Within DFT (r2SCAN), Sc4AsS3 (I4/mmm) is found to have a phonon-limited resistivity at 300 K along the most conductive direction (r2SCAN) of 26.48 μΩ-cm. the Y-Zn compound YZn₃ (Pnma) was studied in DFT (r2SCAN), where its phonon-limited resistivity at 300 K along the most conductive direction (r2SCAN) equals 29.93 μΩ-cm, its ratio of the largest to the smallest principal resistivity calculated with r2SCAN equals 1.73, its Ziman resistivity ρe-ph at T = 77 K (r²SCAN) equals 6.75 μΩ-cm, its temperature coefficient of the phonon-limited resistivity at 300 K in r2SCAN equals 0.351 % per K, its electron mean free time in the Drude model at 300 K equals 9.5 fs and its r2SCAN plasma frequency equals 3.75 eV. Ti₅C₄H (I4/m) was studied in DFT (r2SCAN), where its phonon-limited resistivity at 300 K along the most conductive direction (r2SCAN) equals 25.37 μΩ-cm, its ratio of the largest to the smallest principal resistivity calculated with r2SCAN equals 1.45, its Ziman resistivity ρe-ph at T = 77 K (r²SCAN) equals 1.45 μΩ-cm, its temperature coefficient of the phonon-limited resistivity at 300 K in r2SCAN equals 0.508 % per K, its r2SCAN Drude scattering time τ at 300 K equals 13.3 fs and its r2SCAN plasma frequency equals 3.60 eV. vanadium tungsten silicide (V₅W₅Si₆) (Cm) was studied in DFT (r2SCAN), where its phonon-limited resistivity at 300 K along the most conductive direction (r2SCAN) equals 122.24 μΩ-cm. ScNiZnSn (F-43m) was studied in DFT (r2SCAN), where its phonon-limited resistivity at 300 K along the most conductive direction (r2SCAN) equals 33.30 μΩ-cm, its ratio of the largest to the smallest principal resistivity calculated with r2SCAN equals 1.00, its Ziman resistivity ρe-ph at T = 77 K (r²SCAN) equals 7.14 μΩ-cm, its temperature coefficient of the phonon-limited resistivity at 300 K in r2SCAN equals 0.344 % per K, its r2SCAN Drude scattering time τ at 300 K equals 5.2 fs and its r2SCAN plasma frequency equals 5.33 eV. platinum germanide (PtGe₂) (Pnnm) was studied in DFT (r2SCAN), where its phonon-limited resistivity at 300 K along the most conductive direction (r2SCAN) equals 18.65 μΩ-cm, its ratio of the largest to the smallest principal resistivity calculated with r2SCAN equals 2.18, its Ziman resistivity ρe-ph at T = 77 K (r²SCAN) equals 4.93 μΩ-cm, its temperature coefficient of the phonon-limited resistivity at 300 K in r2SCAN equals 0.356 % per K, its r2SCAN Drude scattering time τ at 300 K equals 9.4 fs and its r2SCAN plasma frequency equals 4.35 eV. Within DFT (r2SCAN), the Mo-Zn compound MoZn₃ (Pm-3m) is found to have a phonon-limited resistivity at 300 K along the most conductive direction (r2SCAN) of 9.12 μΩ-cm, a ratio of the largest to the smallest principal resistivity calculated with r2SCAN of 1.00, a Ziman resistivity ρe-ph at T = 77 K (r²SCAN) of 1.06 μΩ-cm, a temperature coefficient of the phonon-limited resistivity at 300 K in r2SCAN of 0.378 % per K, a r2SCAN Drude scattering time τ at 300 K of 32.6 fs and a r2SCAN plasma frequency of 4.05 eV. Within DFT (r2SCAN), DyRe2 (P63/mmc) is found to have a phonon-limited resistivity at 300 K along the most conductive direction (r2SCAN) of 43.03 μΩ-cm, a ratio of the largest to the smallest principal resistivity calculated with r2SCAN of 1.40, a phonon-limited electrical resistivity at 77 K from the Ziman formula of 10.23 μΩ-cm, a temperature coefficient of the phonon-limited resistivity at 300 K in r2SCAN of 0.348 % per K, a r2SCAN Drude scattering time τ at 300 K of 5.6 fs and a r2SCAN plasma frequency of 4.07 eV.